Calculated properties

We ran DFT-PBEsol on MnCr2TeO8 (010) (Cmmm) (9.6 Å thick film) (remark: not the ground state) and found that its specific surface energy is 0.84 J/m².
We ran r²SCAN+D3(BJ) on thortveitite-type Ca2As2O7 (C2/m) and found that its theoretical max. energy gap near E_F is 4.510 eV and its theoretical gap between the highest occupied and lowest unoccupied levels is 4.510 eV.
We ran DFT-r2SCAN on ZnTa2O6 (zinc tantalate) (C2) and found that its energy at which optical absorption first reaches 10 per micrometre is 4.913 eV, its optical reflectance for 589 nm light is 13.61 %, its n(589 nm) is 2.169, its 589 nm extinction coefficient is 0.000, its n(193 nm) is 2.325 and its 193 nm extinction coefficient is 1.509.
We ran PET-OMat-S (machine-learned potential) on K2Sb2STe3 (P1) and found that its elastic Debye temperature θ_D is 117.2 K.